Computed values

At the LDA level, orthorhombic ScGeSbTe4 (F222) (I-4m2 ordering) (remark: doubtful: it includes the strain energy of another functional's geometry) shows a relative energy vs. F222 ordering of 35.19 meV atom⁻¹.